Computed values

r²SCAN+rVV10 predicts that a (11-1)-oriented ordered BeGeAs1.5P0.5 surface in C2, no. 5 has a CBM depth below vacuum (semi-local functional) of 4.35 eV and an ionization energy (IE) calculated with a semilocal XC functional of 5.24 eV.
r²SCAN+rVV10 predicts that the (010) surface of MgSbF5 in P21/c (remark: about 1.0 eV more on a face of like energy) has a CBM depth below vacuum (semi-local functional) of 1.14 eV and an ionization energy (IE) calculated with a semilocal XC functional of 5.80 eV.
r²SCAN+rVV10 predicts that the (001) surface of Y2Ti2O5S2 in I4/mmm has a CBM depth below vacuum (semi-local functional) of 5.41 eV and an ionization energy (IE) calculated with a semilocal XC functional of 6.56 eV.
r²SCAN+rVV10 predicts that the (010) surface of MnV2O5 in Cmcm (remark: about 0.9 eV less on a face of like energy) has a CBM depth below vacuum (semi-local functional) of 5.12 eV and an ionization energy (IE) calculated with a semilocal XC functional of 5.62 eV.
r²SCAN+rVV10 predicts that a (01-12)-oriented Hg3SiO2F6 surface in P-3m1, no. 164 (remark: about 0.5 eV less on a face of like energy; a learned potential puts a cut that couldn't be used 0.11 J/m² lower) has a CBM depth below vacuum (semi-local functional) of 6.37 eV and an ionization energy (IE) calculated with a semilocal XC functional of 8.82 eV.
r²SCAN+rVV10 gives a (100)-oriented Li2C2H2N10·3H2O surface in P-1, no. 2 a CBM depth below vacuum (semi-local functional) of 1.42 eV and an ionization energy (IE) calculated with a semilocal XC functional of 5.57 eV.
r2SCAN gives a (100)-oriented Al8SiO14 surface in Pmc21, no. 26 (remark: a learned potential puts a cut that couldn't be used 1.08 J/m² lower) a CBM depth below vacuum (semi-local functional) of 2.50 eV and an ionization energy (IE) calculated with a semilocal XC functional of 6.54 eV.
r²SCAN+rVV10 predicts that a (100)-oriented olivine Cd2GeO4 surface has a CBM depth below vacuum (semi-local functional) of 4.51 eV and an ionization energy (IE) calculated with a semilocal XC functional of 6.22 eV.